Calculated properties

Formula & Symmetry & Method & Result & measured \\
\hline
AuSi$_3$Sr$_2$ & Fmmm & r2SCAN & elastic constant (C11) 185 GPa; elastic constant (C12) 24.2 GPa; elastic constant (C13) 43.4 GPa; elastic constant (C22) 106 GPa; elastic constant (C23) 23.5 GPa; elastic constant (C33) 185 GPa & - \\
NbCl4 & C2/m & r²SCAN+rVV10 & field gradient Vzz (Nb) -2.98 ×10²¹ V/m²; field gradient's asymmetry (Nb) 0.65; quadrupole coupling size (Nb) 23.1 MHz; highest NQR line (Nb) 3.71 MHz & - \\
CaSe$_2$Te$_2$Y$_2$ & P2/m & HSE06 & calculated least direct gap 1.72 eV; calculated band gap with spin-orbit coupling 1.47 eV; calculated least direct gap with spin-orbit coupling 1.47 eV & - \\
CoMg$_4$Zn & I4/mcm & r2SCAN & net moment 0.00 μB/atom & - \\
NiIrPt6 & I4/mmm & r2SCAN & states at the Fermi level per eV per atom of its element (Ni 3d) 1.94; states at the Fermi level per eV per atom of its element (Ir 5d) 1.24; states at the Fermi level per eV per atom of its element (Pt 5d) 0.87 & - \\
C$_3$Mo$_2$ScTi & Cm & r2SCAN & mean interband ε2 from 800 to 2500 nm 37 & - \\
Bi$_3$Cr$_2$O$_{12}$Sc & C2/c & r2SCAN & hole mass (at 26° from c) 1.3 m_e; hole mass (at 21° from [101]) 2.2 m_e; hole mass (along b) 3.7 m_e & - \\
S$_2$Sr & I4/mcm & r²SCAN shifted to the HSE06 gap & calculated onset above band gap 0.79 eV; onset of direct absorption at 10 per μm 3.76 eV; direct absorption at 589 nm 0.00 per μm; efficiency of an ideal solar cell 0.5 μm thick by direct absorption 2.3 % & - \\
B$_4$Ru$_4$Sm & I4$_1$/acd & r2SCAN & interband ε2 (0.5 eV) 38; interband ε2 (0.75 eV) 23; interband ε2 (1 eV) 28; interband ε2 (1.25 eV) 35; interband ε2 (1.5 eV) 32; interband ε2 (2 eV) 28 & - \\
F$_6$Sn$_2$Zn & C2/m & r²SCAN+rVV10 & mean Bader charge (Zn) 1.50 e; mean Bader charge (Sn) 1.63 e; mean Bader charge (F) -0.79 e & - \\
AuCuS$_4$ & P2/c & r2SCAN & bulk over shear modulus 1.74; longitudinal sound speed 4.09 km/s; transverse sound speed 2.33 km/s; mean sound speed 2.59 km/s; Debye temperature 289 K; minimum lattice thermal conductivity 0.68 W/(m K) & - \\
hexagonal B$_2$Re & - & r2SCAN & states at Fermi level with spin-orbit coupling 0.20 per eV per atom & - \\
AsNbO$_4$ & P-1 & HSE06 & calculated least direct gap 3.38 eV; calculated band gap with spin-orbit coupling 3.37 eV & - \\
Ca$_2$Ge$_3$Pt$_6$ & P-62m & r2SCAN & energy of formation -0.76 eV/atom & - \\
Cu2Pt3O8 & P-1 & r2SCAN & electron mass (at 18° from [1−10]) 5.0 m_e; electron mass (at 17° from [111]) 11 m_e; electron mass (at 16° from the normal to the ab plane) 26 m_e & - \\
CoPt$_4$ & I4/m & r2SCAN & calculated band gap with spin-orbit coupling 0.00 eV & - \\
Tl2Mg(SO4)2·6H2O & P21/c & r²SCAN shifted to the HSE06 gap & refractive index at long wavelengths 1.62; electronic permittivity 2.63; refractive index at 589 nm 1.64; birefringence at long wavelengths 0.011; birefringence at 589 nm 0.012; Abbe number 49 & refractive index = 1.5836 (at 589 nm, middle principal value), size of the birefringence = 0.0244 (monoclinic Tutton's salt, single crystal, at 589 nm) \\
C$_{18}$H$_{12}$N$_2$NiS$_2$ & P2$_1$/c & r²SCAN+rVV10 & shear modulus 7.2 GPa; Young's modulus 18.9 GPa; Poisson ratio 0.32; density 1.86 g/cm³; hydrostatic bulk modulus 17.1 GPa; universal anisotropy index 2.8 & - \\
AgCuF$_6$Rb & C2 & r2SCAN & volume 17.5 Å³/atom & - \\
EuO$_8$P$_2$Sr$_2$ & R-3m & HSE06 & calculated band gap 3.40 eV & - \\
Rb$_2$TaTe$_3$ & P-1 & HSE06 & calculated band gap 1.79 eV & - \\
Ag$_2$Au$_4$La$_3$ & C2/m & r2SCAN & resistivity times mean free path along worst axis 20.5 ×10⁻¹⁶ Ω m² & - \\
RbNp2F11 & Ibam & r2SCAN & volume 21.0 Å³/atom & - \\
Cu$_3$GaZr$_4$ & Pmm2 & r2SCAN & mean Bader basin volume (Zr) 16.5 Å³; mean Bader basin volume (Cu) 18.8 Å³; mean Bader basin volume (Ga) 20.7 Å³ & - \\
Mn$_5$PtTi$_6$ & Immm & r2SCAN & sizes of spin moments (with spin-orbit coupling, Ti) 0.57 μB; net spin moment (with spin-orbit coupling) 2.32 μB per formula unit & - \\
CN$_4$O$_2$Rb & C2/c & r2SCAN & electrons per atom (filled shells, Rb 4p) 6.0; band centre from the valence band top (filled shells, Rb 4p) -9.34 eV; electrons per atom (filled shells, C 2p) 2.0; band centre from the valence band top (filled shells, C 2p) -7.06 eV; electrons per atom (filled shells, O 2p) 4.5; band centre from the valence band top (filled shells, O 2p) -3.56 eV & - \\
VZn$_7$ & Fm-3m & r2SCAN & net moment 0.00 μB/atom & - \\
C$_{16}$H$_{10}$F$_4$I$_2$N$_6$O$_2$ & P-1 & r²SCAN+SOC & r2SCAN gap with the coupling 2.61 eV & - \\
Br$_8$Nb$_4$S$_9$ & I4mm & r²SCAN+rVV10 & energy above hull 42 meV/atom; cohesive energy 4.09 eV/atom; density 3.80 g/cm³ & - \\
BiCaO$_4$Tl & Imma & r2SCAN & mean electron mass 0.88 m_e & - \\
S$_6$Sn$_5$ & C2/m & r²SCAN+rVV10 & bulk modulus 42 GPa & - \\
CsAc2PtO5 & P4/mbm & r2SCAN & volume 17.6 Å³/atom & - \\